At the r²SCAN level, BaLa₄Si₃O₁₃ in P-6 shows a shear modulus μ of 54 GPa and a Young modulus of 141 GPa.
At the r2SCAN+rVV10 level, BiSb₃Te₆ in C2/m shows a shear modulus μ of 19 GPa and a Young modulus of 47 GPa. In experiments on Bi0.5Sb1.5Te3 (alloy, R-3m), the shear modulus is 21.1 GPa (initial sample before powdering, 4 mass% excess Te, ultrasonic) and the Young's modulus is 51 GPa (polycrystal, melt spun, plasma activated sintered, pulse-echo).
According to r2SCAN+rVV10, Sr₂LaY₂Se₄I₂ in R-3m has a shear modulus μ of 16 GPa and a Young modulus of 43 GPa.
According to r²SCAN, LaSeS in P4bm has a shear modulus μ of 41 GPa and a Young modulus of 103 GPa.
At the r2SCAN+U level, Bi2CuFeO6 in R3 shows a shear modulus μ of 57 GPa and a Young modulus of 147 GPa.
According to r²SCAN, Ni4SiP7 in R3 has a shear modulus μ of 74 GPa and a Young modulus of 191 GPa.
At the r²SCAN level, PtSe in P42/m shows a shear modulus μ of 40 GPa and a Young modulus of 109 GPa.
According to r²SCAN, Zn₃Al in Pm-3m has a shear modulus μ of 15 GPa and a Young modulus of 42 GPa.
According to r²SCAN, Cs₂RbCa₂VMo₂O₁₂ in C2/c has a shear modulus μ of 22 GPa and a Young modulus of 56 GPa.
According to r²SCAN, HfTa5C3 in P31m has a shear modulus μ of 143 GPa and a Young modulus of 360 GPa.
At the r²SCAN level, In2Ga3O6N in R3m shows a shear modulus μ of 83 GPa and a Young modulus of 219 GPa.
According to r²SCAN, Hf₂(CN₂)N₂ in P-3m1 has a shear modulus μ of 31 GPa and a Young modulus of 89 GPa.